Computed values

| crystal | space group | case | method | remark | result | experimental value |
|---|---|---|---|---|---|---|
| monoclinic Hf<sub>4</sub>TaNb<sub>3</sub>N<sub>8</sub> | Pm | Ta<sub>Nb</sub><sup>×</sup> defect (site 1 of 3), 32-atom supercell, elemental reference states | HSE06 | doubtful: it includes the strain energy of another functional's geometry | defect formation enthalpy ΔH<sub>f</sub> 0.10 eV | - |
| orthorhombic HfTa<sub>3</sub>Si<sub>2</sub> | Fmm2 | - | r2SCAN | - | average DOS within approximately ±0.2 eV of the Fermi level 0.527 states/eV per atom | - |
| orthorhombic Pt<sub>2</sub>NiCu<sub>5</sub> | Pmmm | V<sub>Cu</sub><sup>×</sup> defect (site 4 of 4), 32-atom supercell, elemental reference states | HSE06 | doubtful: it includes the strain energy of another functional's geometry | defect formation enthalpy ΔH<sub>f</sub> 1.33 eV | - |
| YCuSe2 | P3m1 | (11-20) surface, 6.1 Å film | N12-SX | - | calculated E<sub>gap</sub> 1.97 eV | - |
| tetragonal V<sub>5</sub>Ga<sub>2</sub>Si | I4/mcm | Al<sub>Ga</sub> defect, 12.5% Al doping | HSE06 | - | average DOS within approximately ±0.4 eV of the Fermi level 0.395 states/eV per atom | - |
| rhombohedral Sr<sub>2</sub>Ca<sub>2</sub>MgIn<sub>3</sub> | R3m | - | PBEsol | - | volume per atom 30.1 A^3/atom | - |
| tetragonal Hf<sub>2</sub>CoN<sub>2</sub>(001) surface | I4/mmm | 11.6 Å thick | LDA | - | E<sub>vac</sub> − E<sub>F</sub> 3.18 eV | - |
| tetragonal Ti<sub>6</sub>CBi<sub>2</sub>(101) surface | I4/mmm | 4.8 Å thick | WC | doubtful: it includes the strain energy of another functional's geometry | γ<sub>surf</sub> 1.35 J/m^2 | - |
| Mg3Y3PtCuAl | P3 | neutral Y interstitial, 27-atom cell | HSE06 | - | average DOS within approximately ±0.4 eV of the Fermi level 0.474 states/eV per atom | - |
| monoclinic HfS<sub>2</sub> | C2/m | - | HSE06+D3(BJ) | - | calculated E<sub>gap</sub> 1.51 eV | HfS2 (P-3m1): band gap = 1.9 eV |
| trigonal SnSi<sub>15</sub> | P3m1 | V<sub>Si</sub><sup>×</sup> defect (site 2 of 15), 64 atoms/cell | r2SCAN | - | average outward movement of the atoms coordinating the defect site -0.301 Å; max. displacement of host atoms 0.805 Å | - |
| tetragonal MgLaRu<sub>2</sub>Ge<sub>2</sub> | P4mm | Ag<sub>Ru</sub> defect, substituted fraction x = 1/8 | r2SCAN | - | average DOS within approximately ±0.4 eV of the Fermi level 0.467 states/eV per atom | - |
| B1 YN | - | F<sub>N</sub> defect, 12.5% F doping | MN15-L | - | calculated max. energy gap near E<sub>F</sub> 0.421 eV; calculated ε(lowest unoccupied) − ε(highest occupied) 0.000 eV | undoped YN (Fm-3m): band gap = 1.5 eV |
| Sr2AuN | R3m | (11-20) slab, film thickness 7.6 Å | r2SCAN | - | electron affinity (EA) 1.63 eV | - |
| monoclinic GeC | P2/m | two-dimensional crystal, 3 ML | rVV10 | - | E<sub>vac</sub> − E<sub>F</sub> 4.44 eV | - |
| cubic Rb<sub>2</sub>MnI<sub>6</sub> | Fm-3m | - | PBEsol+U+SOC | - | magnetization M 0.39 μB per atom | - |